Computed values

Task: estimate the r2SCAN result for CuSnTe2 (R-3m).
Answer: basal-plane ρλ 19.84 10⁻¹⁶ Ω m² and ρ<sub>0λ</sub> along c 17.72 10⁻¹⁶ Ω m²

Task: estimate the r2SCAN result for HfScCu (I4mm).
Answer: basal-plane ρλ 8.377 10⁻¹⁶ Ω m² and ρ<sub>0λ</sub> along c 18.52 10⁻¹⁶ Ω m²

Task: estimate the PBEsol result for La<sub>2</sub>Rh<sub>3</sub>Al (R-3m).
Answer: basal-plane ρλ 21.02 10⁻¹⁶ Ω m², ρ<sub>0λ</sub> along c 16.71 10⁻¹⁶ Ω m², Voigt-Reuss-Hill Poisson ratio ν<sub>VRH</sub> 0.341, longitudinal sound speed in the polycrystalline material 4.493 km/s, transverse wave speed c<sub>T</sub> in a polycrystalline solid 2.208 km/s and θ<sub>D</sub>^el 278.8 K

Q: What does r2SCAN give for La<sub>3</sub>ZnCd<sub>2</sub> (P4/mmm)?
A: The basal-plane ρλ is 17.65 10⁻¹⁶ Ω m², the ρ<sub>0λ</sub> along c is 16.69 10⁻¹⁶ Ω m², the Voigt-Reuss-Hill Poisson ratio ν<sub>VRH</sub> is 0.301, the longitudinal sound speed in the polycrystalline material is 3.343 km/s, the transverse wave speed c<sub>T</sub> in a polycrystalline solid is 1.785 km/s and the θ<sub>D</sub>^el is 193.3 K.